Calculated properties

The reaction BuPO3H2 → O2P(OH)Bu* + H* (by O-H scission, opening one of the surface's Si-Si bonds; BuPO3H2 = butylphosphonic acid) on H-terminated Si(100)-(2×1), one H per surface dimer atom (A = 1.18 nm² per cell) was studied in ωB97M-V//r2SCAN+rVV10 (remark: not checked against measurements), where its reaction energy before product desorption, relative to the separated reactants equals -1.30 eV.
Within optB88-vdW//rev-vdW-DF2, the dissociation step *CH3C(C)CH → *CH3CC + *CH on the (10-11) facet of Ru (remark: not checked against measurements) is found to have a reaction energy at infinite separation of the adsorbed species of -0.68 eV.
Within PBE0-D3(BJ) on r2SCAN+rVV10 geometries, the reaction Al-O + HF → Al-F + H-O of one molecule with one Al-O bond in vitreous Al2O3 (one bond selected for low E_TS, r = 1.85 Å, CN(attacked Al) = 5 O, CN(leaving O) = 3 Al, θ(Al–O–Al) = 92° and 145° relative to the bond) (remark: the same calculation in r2SCAN+rVV10 missed its lab check on reaction energies; a learned potential made the glass; the search is unsure in glasses with a metal; the attacked bond doesn't fully break) is found to have an energy of reaction from the separated gas molecule and glass, negative when energetically favored of -0.53 eV.
Within optB88-vdW//rev-vdW-DF2, the reaction H2* → 2 H* on Mo(110) precovered with 1.1 PhEt per nm² (1.75 nm² cell, PhEt: ethylbenzene) (remark: not checked against measurements; it may split as it lands) is found to have a reaction energy at infinite separation of the adsorbed species of -0.99 eV.
Within ωB97M-V//r2SCAN+rVV10, the reaction [C4H10O3Si]H* + HfCp(NMe2)3 → [C4H10O3Si]Hf(C5H5)(NMe2)2* + HNMe2 (HfCp(NMe2)3 = (cyclopentadienyl)tris(dimethylamido)hafnium) at a full inhibitor layer of butyltrihydroxysilane (bound by Si(nBu)(OH)3 + OH* → SiC4H11O3* + H2O; 4.2 per nm²), less one molecule per cell, on amorphous HfO2 surface with an OH density of 6.7 nm⁻² (A = 1.19 nm² per cell) (remark: not checked against measurements; one patch of a glass that a learned potential made; the reference layer relaxed to a lower form; the separated products may be too high) is found to have an overall energy change of reaction from isolated reactants to isolated products of -1.54 eV.
The reaction [C4H10O3Si]H* + Ru(EtCp)2 → [C4H10O3Si]Ru(EtCp)* + EtCpH (Ru(EtCp)2 = bis(ethylcyclopentadienyl)ruthenium) at a full inhibitor layer of butyltrihydroxysilane (bound by Si(nBu)(OH)3 → SiC4H11O3* + H*; 2.8 per nm²), less one molecule per cell, on methylated amorphous SiO2 (a model of SiOCH), with 2.8 Si-CH3 and 1.4 OH per nm² (1.45 nm² cell) was studied in ωB97M-V//r2SCAN+rVV10 (remark: not checked against measurements; one patch of a glass that a learned potential made; the slab may have a lower form), where its reaction energy before product desorption, relative to the separated reactants equals 0.45 eV.
Within r2SCAN+rVV10//rev-vdW-DF2, the splitting of cyclo[C(CH2CH3)(SiH2)CHCHCHCH] into cyclo[C(CH2CH3)(SiH)CHCHCHCH] and atomic hydrogen on silicon-terminated IrSi(011) (all species adsorbed, axes b < a < c) (remark: not checked against measurements) is found to have a reaction energy at infinite separation of the adsorbed species of -0.13 eV.
Within optB88-vdW//rev-vdW-DF2, the reaction AlCpI* → AlI* + (Cp)* on Al/Ir-terminated IrAl(110) (remark: this method puts whole depositions too far uphill) is found to have a reaction energy at infinite separation of the adsorbed species of 0.14 eV.
The etch step *NH2 + *NH → *N + NH3(g) (NH3 forming from NH2 and a neighbouring NH; once the site has reacted with 3 HCl) on bare AlN(10-10) surface (surface area of 0.93 nm² per cell) was studied in RPBE//r2SCAN+rVV10 (remark: not checked against measurements; other bonds change too; the initial surface may have a lower form), where its ΔE_r to the separated products at the best site found equals 2.89 eV.
Within optB88-vdW//rev-vdW-DF2, Ta(CH3)3Cl* → Ta(CH3)2Cl* + CH3* on Al-terminated Al3Ta(110) (remark: this method puts whole depositions too far uphill) is found to have a reaction energy at infinite separation of the adsorbed species of 0.14 eV.
the reaction Hhfac* → hfac* + H* on Ir(211) (Hhfac: hexafluoroacetylacetone (enol), hfac: hexafluoroacetylacetonate) was studied in rev-vdW-DF2 (remark: not checked against measurements), where its reaction energy at infinite separation of the adsorbed species equals -0.41 eV.
cyclo[CCHCHCHCH]* ⟶ CHCHCHCHC* on NiAl(110) with mixed Al/Ni termination was studied in optB88-vdW//rev-vdW-DF2 (remark: not checked against measurements), where its reaction energy at infinite separation of the adsorbed species equals 0.27 eV.
Within rev-vdW-DF2, SiBrN(CH3)2* → N(CH3)2* + SiBr* on Si-terminated C54-TiSi2(111) (remark: not checked against measurements) is found to have a reaction energy at infinite separation of the adsorbed species of 0.13 eV.
Within r2SCAN+rVV10//rev-vdW-DF2, the reaction Co(acac)* → Co(CH3C(O)CHC(CH2)O)* + H* on Co/Si-terminated CoSi(100) (acac: acetylacetonate) (remark: this method puts whole depositions too far uphill; the energy of spin polarization is rev-vdW-DF2's; the slab's lower magnetic state isn't used) is found to have a reaction energy at infinite separation of the adsorbed species of 0.05 eV.
Within rev-vdW-DF2, the decomposition of Si2H6* to SiH3SiH2* and H* on the Sc/Si-terminated (010) surface of ScSi indexed with c < a < b (remark: not checked against measurements) is found to have a reaction energy at infinite separation of the adsorbed species of -0.35 eV.
adsorbed MoBr4 + adsorbed H → adsorbed MoBr3 + adsorbed HBr on Si-terminated Mo3Si(110) was studied in optB88-vdW//rev-vdW-DF2 (remark: this method puts whole depositions too far uphill), where its reaction energy at infinite separation of the adsorbed species equals 0.42 eV.